With DD-RSH-CAM, we obtain for a S-for-O substitution (SO) in rhombohedral PZT 50/50 in No. 160 (9b site, 1 Ti and 1 Zr neighbors at an average distance of 2.05 Å) (remark: a further charge may be stable) a highest stable charge q of 6 e and a lowest thermodynamically stable charge state of 0.00 e.
Calculations on a free-standing (111) film of 5 cation layers cut from non-polar orthorhombic (Pbcn) ZrO2 (indexed on a 5.0 × 5.6 × 5.2 Å cell, with 1 HF taken up on each face per 48 Å² cell) with one-shot HSE06 on r2SCAN+rVV10 orbitals and geometries (remark: not checked against measurements; the Pbcn crystal isn't quite a minimum; it may have no barrier to the lower form; only metastable) yield a surface energy γ (mean of both faces, relative to the crystal and free HF at 0 K) of 0.46 J/m², a relative energy ΔE taking the bulk m-phase (P21/c) and isolated HF at 0 K as zero of 247.3 meV per cation and an adsorption energy per HF relative to the bare film (negative if favorable) of -2.282 eV.